When a substitutional N impurity at the Sb site (N_Sb) in half-Heusler YPtSb is calculated with r2SCAN with HSE06 band edges, the E(-/0) - E_VBM is 0.18 eV and the E_CBM - E(-/0) is 0.61 eV.

When a (112)-oriented surface of Hf₄CuSi₄ (space group C2/m, no. 12) (Si-terminated, with HfSi beneath) is calculated with r²SCAN, the tensile surface stress τ averaged over in-plane directions is 2.2 N/m.

We ran r2SCAN+rVV10 with HSE06 band edges on a Mg monovacancy (V_Mg) in ordered Mg₀.₄Cd₀.₆Se (space group I4̄m2, no. 119) and found that its PL band width W(300 K) for electron capture by the -1 state is 0.41 eV.

We ran r²SCAN on a (101̄0)-oriented surface of BiRhGeO₆ (space group P3̄1c, no. 163) (terminated by Ge (out of RhGe), with a half layer of O, a half layer of O, Rh (out of RhGe) and Bi₂O₄ beneath) and found that its electron work function is 6.54 eV.